Crystal	Space group	Method	Volume per atom [Å³ per atom]
ScTeI	Pmmn	rev-vdW-DF2	33.2
Al3ZnLiP4	P-42m	r²SCANh	18.8